{"compound": "LuScCCl2", "space_group": "#10", "method": "HSE06+D3(BJ)", "directionally averaged hole effective mass (harmonic mean) [m0]": 0.832, "polycrystalline shear modulus in the Voigt-Reuss-Hill approximation [GPa]": 33.41, "VRH Young's modulus [GPa]": 82.90, "maximum zone-centre vibrational frequency of the computational cell [cm-1]": 615.3, "Lu2CCl2–Sc2CCl2 mixing energy (R-3m endmembers as reference) [meV per atom]": 12.95, "Poisson's ratio from the Hill-averaged bulk and shear moduli": 0.240}
{"compound": "GaBrI2", "space_group": "#12", "method": "r²SCAN+D3(BJ)", "remark": "doubtful", "directionally averaged hole effective mass (harmonic mean) [m0]": 1.349}
{"compound": "Al5N2PAs2", "space_group": "#160", "method": "TASK", "directionally averaged hole effective mass (harmonic mean) [m0]": 0.343}
{"compound": "CdSiGeO5", "space_group": "C2/c", "method": "r2SCAN meta-GGA", "directionally averaged hole effective mass (harmonic mean) [m0]": 2.522}
{"compound": "FrCs4HBr4", "space_group": "#87", "method": "AM05", "remark": "doubtful", "directionally averaged hole effective mass (harmonic mean) [m0]": 2.603}
{"compound": "ordered Mg0.25Hg0.25Zn0.5S", "space_group": "#156", "method": "AM05", "directionally averaged hole effective mass (harmonic mean) [m0]": 0.429}
{"compound": "Na2InAsIBr5", "space_group": "#1", "method": "DFT (PBEsol)", "directionally averaged hole effective mass (harmonic mean) [m0]": 0.247, "polycrystalline shear modulus in the Voigt-Reuss-Hill approximation [GPa]": 6.27, "VRH Young's modulus [GPa]": 16.86, "Poisson's ratio from the Hill-averaged bulk and shear moduli": 0.344, "polycrystalline longitudinal sound velocity [km/s]": 2.584}
{"compound": "In2Al5Sb4As3", "space_group": "#160", "method": "DFT (PBEsol)", "remark": "doubtful: the gap is so narrow that the bands may be inverted", "directionally averaged hole effective mass (harmonic mean) [m0]": 0.116}
{"compound": "Rb4GaBr5", "space_group": "#79", "method": "DFT (PBEsol)", "directionally averaged hole effective mass (harmonic mean) [m0]": 1.624, "polycrystalline shear modulus in the Voigt-Reuss-Hill approximation [GPa]": 6.61, "VRH Young's modulus [GPa]": 17.11, "C11 [GPa]": 30.24, "C12 [GPa]": 7.86}
{"compound": "ordered LiBeP0.5As0.5", "space_group": "#99", "method": "DFT (PBEsol)", "directionally averaged hole effective mass (harmonic mean) [m0]": 0.315, "polycrystalline shear modulus in the Voigt-Reuss-Hill approximation [GPa]": 40.89, "VRH Young's modulus [GPa]": 100.1, "C11 [GPa]": 168.8, "C12 [GPa]": 6.49}
{"compound": "ordered Mg0.25Zn0.75Se0.5Te0.5", "space_group": "#156", "method": "DFT (PBEsol)", "directionally averaged hole effective mass (harmonic mean) [m0]": 0.297, "polycrystalline shear modulus in the Voigt-Reuss-Hill approximation [GPa]": 19.20, "VRH Young's modulus [GPa]": 51.12, "C11 [GPa]": 78.09, "C12 [GPa]": 36.94}
{"compound": "LiCa2AgCl6", "space_group": "#146", "method": "PBEsol+D3(BJ)", "directionally averaged hole effective mass (harmonic mean) [m0]": 3.106}